First-principles data

Formula & Functional & Remark & Distance from the Al atom to its nearest neighbour, W (charge -1) [Å] & Bader charge of the Al atom (charge -1) [e] & Net spin moment (charge -2) [μB] & Distance from the Al atom to its nearest neighbour, W (charge -2) [Å] & Bader charge of the Al atom (charge -2) [e] \\
\hline
Al on S's site in free-standing monolayer 2H-WS2 & hybrid DFT (HSE06) & such sites, shapes and spins missed their lab check & 2.64 & 1.09 & 1 & 2.62 & 1.18 \\